Calculated properties

Formula  Space group  Method  Largest spin moment on one atom [μB]
F6 Li1 Pb1 V1  P-31c, no. 163  r2SCAN  1.850
Mn2 Pd3 Sn1  P-3m1, no. 164  PBE  4.000